DFT results

Task: estimate the DFT (r2SCAN) result for the (221) face of orthorhombic Ho3GaO6 (#36) (remark: may be polar).
Answer: γ_surf 1.32 J/m²

Q: What does DFT (r2SCAN) give for the (111) surface of BaWN3 (C2/m)?
A: The γ_surf is 0.62 J/m².

Task: estimate the DFT (r2SCAN) result for the (100) face of orthorhombic Cd3BeS4 (#31).
Answer: γ_surf 0.44 J/m²

Task: estimate the DFT (r2SCAN) result for the (010) face of orthorhombic Lu2WO6 (#19).
Answer: γ_surf 1.09 J/m²

Task: estimate the DFT (r2SCAN) result for the (11-20) surface of Sc(OH)3 (R-3).
Answer: γ_surf 0.85 J/m²

Task: estimate the r2SCAN+rVV10 result for the (10-2) face of monoclinic Sb(N3)Cl4 (#14).
Answer: γ_surf 0.09 J/m²

Q: What does DFT (r2SCAN) give for the (10-10) face of hexagonal LuFe4B (#191)?
A: The γ_surf is 2.26 J/m².

Task: estimate the DFT (r2SCAN) result for the (013) face of orthorhombic Pd2In (#62).
Answer: γ_surf 1.22 J/m²

Task: estimate the DFT (r2SCAN) result for the (131) face of orthorhombic YNiSi2 (#63) (NSP calculation).
Answer: γ_surf 1.43 J/m²

Q: What does DFT (r2SCAN) give for the (112) face of orthorhombic AgAl3As2Te2 (#42)?
A: The γ_surf is 0.51 J/m².

Q: What does r2SCAN+rVV10 give for the (012) face of orthorhombic Ag2SbSe3 (#62) (remark: perhaps lowered by a distortion)?
A: The γ_surf is 0.54 J/m².

Q: What does DFT (r2SCAN) give for the (001) face of orthorhombic C5A3 (Ca5Al6O14) (#36) (remark: may be polar)?
A: The γ_surf is 1.46 J/m².